Computed values

- LaCuGa3 intermetallic [I4mm, #107]: DFT-PBE E_form -0.55 eV per atom
- Cu2SeS4 [C2, #5]: DFT-PBE theoretical direct band gap 1.19 eV
- TaMnGe (tantalum manganese germanide) [P-62m, #189]: DFT-r2SCAN volume per atom 15.0 Å^3/atom
- V2OF5 [C2, #5]: r²SCAN+U E_form -3.02 eV per atom
- lutetium monogermanide [Pnma, #62]: DFT-r2SCAN shear modulus μ 65 GPa, Young's modulus E 157 GPa
- C15 CeOs2(111) slab: DFT-r2SCAN workfunction 2.74 eV
- Sr2Au5Cd12 [R-3m]: DFT-r2SCAN E_form -0.28 eV per atom
- CsUOCl4 [P4/m, #83]: DFT-r2SCAN theoretical E_g 1.60 eV
- lanthanum bismuthide [Pm-3m, #221]: DFT-PBE density 8.69 g/cm3, energy above the convex hull of competing phases 232 meV per atom, cohesion energy 4.22 eV per atom, electronic density of states at the Fermi level N(E_F) 0.87 per eV per atom
- Li3MnH6 [R3]: DFT-r2SCAN total magnetic moment per atom 0.20 Bohr magnetons per atom
- LiOsBrF5 [P4/n]: DFT-r2SCAN theoretical direct band gap 1.65 eV
- barium uranate [Pbcm, #57]: DFT-r2SCAN volume per atom 16.2 Å^3/atom
- Na2SnSe3 [C2/m]: DFT-r2SCAN E_form -0.94 eV per atom
- Mn4NI5 [I-4, #82]: r²SCAN+U+rVV10 total magnetic moment per atom 0.00 Bohr magnetons per atom
- KSrFeIrO6 [I-4]: r²SCAN+U E_form -1.78 eV per atom
- Ag5Re3O12 (silver rhenium oxide) [P321, #150]: DFT-r2SCAN volume per atom 17.4 Å^3/atom
- Ti4CoC3 (titanium cobalt carbide) [P63/mmc, #194]: DFT-r2SCAN largest atomic magnetic moment 1.40 μB, volume magnetization μ_0M 0.10 T, abs((N_↑ − N_↓)/(N_↑ + N_↓)) at E_F 17 %, FM stabilisation energy against the most favourable competing order 7 meV per magnetic atom
- rhodium vanadate [I41md, #109]: DFT-r2SCAN theoretical direct band gap 0.40 eV
- CdSiN2 [I-42d]: HSEsol theoretical E_g 3.11 eV
- Cs2LiAlF6 (cesium lithium aluminum fluoride) [Fm-3m, #225]: DD-r²SCANH with spin-orbit coupling DD-r²SCANH direct–fundamental gap difference E_g,dir − E_g 0.02 eV
- CuV2O6 [P-1]: r²SCAN+U density 3.93 g/cm3, energy above the convex hull of competing phases -22 meV per atom
- Ba2Au(PO4)2 [C2/m, #12]: DFT-r2SCAN E_form -2.54 eV per atom
- Eu2BeSi3 (europium beryllium silicide) [Fmmm, #69]: DFT-r2SCAN total magnetic moment per atom 2.37 Bohr magnetons per atom
- NiZrS2 (nickel zirconium sulfide) [P3m1, #156]: DFT-HSE06 theoretical direct band gap 1.02 eV